Calculated properties

Within RPBE, N diffusion along the Σ13 (431)[-111] symmetric tilt grain boundary in bcc Mo (remark: the same calculation in r2SCAN missed its lab check) is found to have an activation energy for migration of interstitial N along [-111] of 0.84 eV and an activation energy for migration of interstitial N along [2-57] of 1.13 eV.
N diffusion along the Σ9 (114)[1-10] STGB in bcc W was studied in PBEsol (remark: the same calculation in r2SCAN missed its lab check), where its activation energy for migration of interstitial N along [1-10] equals 1.01 eV and its activation energy for migration of interstitial N along [22-1] equals 2.99 eV.
Within RPBE, N interface diffusion at the Cu(111) ∥ Ru(0001) CSL interface (heterointerface cell of 13:12 surface cells at 16.1°, Ru lattice strained to fit by -2.7% and -2.7%) (remark: the same calculation in r2SCAN missed its lab check; an idealized interface) is found to have an activation energy for migration of interstitial N along [-101] of 1.11 eV and an activation energy for migration of interstitial N along [1-21] of 1.11 eV.
Within r2SCAN, N diffusion along the Σ5 (210)[001] symmetric tilt grain boundary in fcc Cu (remark: this method missed its lab check) is found to have an activation energy for migration of interstitial N along [001] of 0.46 eV and an activation energy for migration of interstitial N along [1-20] of 0.70 eV.
Within RPBE, grain-boundary diffusion of N along the Σ11 (113)[1-10] symmetric tilt boundary of fcc Ag (remark: the same calculation in r2SCAN missed its lab check) is found to have an activation energy for migration of interstitial N along [1-10] of 0.53 eV and an activation energy for migration of interstitial N along [33-2] of 0.69 eV.